monoclinic O₃PtSTi in Cm was studied in SevenNet-0 (machine-learned potential), where its highest Γ-point phonon frequency of the simulation cell equals 679.7 cm^-1.

orthorhombic BeHg₃S₂Te₂ in Amm2 was studied in PBEsol, where its highest Γ-point phonon frequency of the simulation cell equals 436.8 cm^-1.

tetragonal O₆Pb₂SnTi in P4/mmm was studied in PBEsol, where its highest Γ-point phonon frequency of the simulation cell equals 773.8 cm^-1.

triclinic ordered ZnTe₀.₂S₀.₄Se₀.₄ in P1 was studied in PBEsol, where its highest Γ-point phonon frequency of the simulation cell equals 307.9 cm^-1, its alloy formation enthalpy from the C2 parent compounds Zn₅S₃Se₂ and Zn₅Te₃Se₂ equals 13.17 meV per atom and its hole conductivity effective mass (directional harmonic mean) equals 0.282 m0.

tetragonal OPb₄Sb₂ in I4mm was studied in SevenNet-0 (machine-learned potential) (remark: doubtful: it relaxed to a cell whose proportions differ from the given one's by over 8%), where its highest Γ-point phonon frequency of the simulation cell equals 279.3 cm^-1.

Within EAM (force field), orthorhombic PtTiZr₄ in Amm2 (remark: doubtful: it relaxed to a cell whose proportions differ from the given one's by over 8%) is found to have a highest Γ-point phonon frequency of the simulation cell of 226.7 cm^-1 and an alloy formation enthalpy from the Cmmm parent compounds Ti₅Pt and Zr₅Pt of -51.56 meV per atom.

Within PET-MAD-S 1.6 (machine-learned potential), tetragonal Cl₅FTcTl₂ in I4mm is found to have a highest Γ-point phonon frequency of the simulation cell of 527.0 cm^-1.

monoclinic ordered LaAl₀.₂₅Ga₀.₇₅ in C2/m was studied in PET-OMAD-S (machine-learned potential), where its highest Γ-point phonon frequency of the simulation cell equals 258.6 cm^-1 and its alloy formation enthalpy from the Cmcm parent compounds LaAl and LaGa equals -19.04 meV per atom.

monoclinic ordered PbSi₂.₅Ge₁.₅O₉ in Pm was studied in MACE-MPA-0 (machine-learned potential), where its highest Γ-point phonon frequency of the simulation cell equals 1035 cm^-1.

Within PET-OMAD-S (machine-learned potential), rhombohedral ordered Mg₀.₅Zn₁.₅Pt₃Si in R3m is found to have a highest Γ-point phonon frequency of the simulation cell of 507.8 cm^-1.

Within PET-OMat-S (machine-learned potential), Zr5TiIr2 in P-4m2 is found to have a highest Γ-point phonon frequency of the simulation cell of 279.9 cm^-1.

Within PET-OMat-S (machine-learned potential), Ba3SrRh4Co4Sn8 in I4mm is found to have a highest Γ-point phonon frequency of the simulation cell of 198.2 cm^-1 and an alloy formation enthalpy from the P4/nmm parent compounds BaRhCoSn₂ and SrRhCoSn₂ of 1.719 meV per atom.

Within PET-OMat-S (machine-learned potential), monoclinic As₂Cs₃Ga in C2/c is found to have a highest Γ-point phonon frequency of the simulation cell of 353.9 cm^-1.

Within MACE-MPA-0 (machine-learned potential), monoclinic In₃O₆SnTi₂ in C2/m is found to have a highest Γ-point phonon frequency of the simulation cell of 479.6 cm^-1 and an alloy formation enthalpy from the R3̄m parent compounds InSnO₂ and InTiO₂ of -31.08 meV per atom.

Within MACE-MPA-0 (machine-learned potential), rhombohedral BiO₆ScSr₂ in R3̄ is found to have a highest Γ-point phonon frequency of the simulation cell of 678.2 cm^-1.

Within SevenNet-l3i5 (machine-learned potential), Ni3Pd5Se8 in C2/m is found to have a highest Γ-point phonon frequency of the simulation cell of 241.0 cm^-1 and an alloy formation enthalpy from the P63/mmc parent compounds PdSe and NiSe of 5.365 meV per atom.